Computed values

- In4Y3Sr (#123), neutral missing In atom (v_In), 32-atom supercell, referenced to the pure elements: MACE-MPA-0 (machine-learned potential) E_f 1.45 eV
- W3TaGeSi7 (#99): PBEsol density of states within about 0.4 eV of the Fermi energy 0.237 states/eV per atom, Voigt–Reuss–Hill shear modulus 168.0 GPa, Young's modulus (Voigt–Reuss–Hill average) 400.7 GPa, elastic modulus C11 472.4 GPa, elastic modulus C12 54.26 GPa, elastic modulus C13 99.95 GPa
- HgCu2GeS2Te2 (#42), (1 1 0) surface, 14.5 Å thick layer: SG4 (remark: doubtful: it includes the strain energy of another functional's geometry) γ_surf 0.37 J m⁻²
- RuTaLiSi (#216), (1 1 0) surface, 19.1 Å thick layer: r²SCAN+SOC vacuum work function 3.61 eV
- Mg2CuInS4 (I-42m), (100) surface, 5.6 Å film: HSE06 calculated smallest valence-to-conduction band gap at the same k-point 2.418 eV
- In6NPAs4 (C2), neutral In vacancy (site 2 of 3), 36-atom cell, from the pure elements: PBEsol E_f 3.20 eV
- Pd5ZrSc4 (#123), Mg substituting for Sc (Mg_Sc) (site 2 of 2), 5% Mg doping: HSE06 density of states within about 0.4 eV of the Fermi energy 0.592 states/eV per atom
- InGa4Te7 (Pmn21), neutral Ga vacancy (site 1 of 2), 24-atom cell, from the pure elements: PBEsol+D3(BJ) (remark: doubtful: it includes the strain energy of another functional's geometry) E_f 1.88 eV
- V12AuSi3 (Pmmm), Ta substituting for V (site 4 of 5), 1 in 24: PBEsol density of states within about 0.4 eV of the Fermi energy 1.177 states/eV per atom
- GaBa (#194), (11-20) surface, 14.0 Å thick layer: HSEsol (remark: doubtful) density of states within about 0.2 eV of the Fermi energy 0.961 states/eV per atom
- ordered Ba0.5Sr0.5AgSbSe3 (#6): PBEsol (remark: doubtful) static εr 47.1
- HgCd2Se2Te (#156), (11-20) surface, 6.6 Å thick layer: r²SCAN+D3(BJ) electron affinity χ 3.97 eV
- Pt7Cu5 (C2/m), (010) surface, 4.0 Å film: PET-OMat-S (machine-learned potential) γ_surf 1.92 J m⁻²
- karrooite (MgTi2O5) (Cmcm), Si substituting for O (next to 2 Mg and 2 Ti), 1 in 30: HSE06 length of lattice vector a 3.742 Å, b lattice parameter 9.739 Å, unit-cell parameter c 10.29 Å, mean distance between the dopant and its 4 nearest neighbours 2.493 Å, ΔV_atom/V_atom 3.986 %
- In2ScN3 (#71), (0 1 0) surface, 4.6 Å thick layer: r2SCAN electron affinity χ 3.34 eV
- Y2Mg4Ca3 (#164), (10-11) surface, 12.9 Å thick layer: r2SCAN vacuum work function 3.06 eV